MACE-MPA-0 (machine-learned potential) gives the (11-20) surface of PtCoO2 in R-3m (7.1 Å film) a surface energy of 1.0 J/m2.

PW91 gives the (110) surface of FeCoB in Fmmm (7.1 Å film) (remark: doubtful: it includes the strain energy of another functional's geometry) a surface energy of 2.5 J/m2.

SevenNet-0 (machine-learned potential) predicts that the (100) surface of PtNi3 in C2/m (12.7 Å film) has a surface energy of 1.7 J/m2.

MACE-MPA-0 (machine-learned potential) gives the (10-10) surface of MnNiTe2 in P-3m1 (13.9 Å film) a surface energy of 0.2 J/m2.

PET-OMAD-S (machine-learned potential) gives the (11-20) surface of ZrTiGe2 in R-3m (3.8 Å film) a surface energy of 1.8 J/m2.

PBE gives the (110) pyrite-type zinc diselenide surface (4.5 Å film) a surface energy of 0.2 J/m2.

LDA predicts that the (001) surface of Pt2GeSi in P21/c (7.3 Å film) (remark: doubtful: it includes the strain energy of another functional's geometry) has a surface energy of 1.6 J/m2.

PBEsol gives the (10-10) Y₂In surface in P6₃/mmc (13.8 Å film) a surface energy of 1.2 J/m2.

PBE predicts that the (11-20) Pb₂SnS₂Se surface in P3m1 (4.3 Å film) has a surface energy of 0.1 J/m2.

r²SCAN gives the (100) GeSc₂SeTe₃ surface in Imm2 (11.6 Å film) (remark: doubtful: it includes the strain energy of another functional's geometry) a surface energy of 0.1 J/m2.

r²SCAN predicts that the (110) L10 NiCu surface (14.0 Å film) (remark: doubtful: it includes the strain energy of another functional's geometry) has a surface energy of 2.2 J/m2.

When In (I4/mmm) is measured, the mean surface energy is 0.63 J/m² (generally measured just below the melting point). PBE predicts that the (001) face-centered cubic indium metal surface (9.2 Å film) (remark: doubtful: it includes the strain energy of another functional's geometry) has a surface energy of 0.2 J/m2.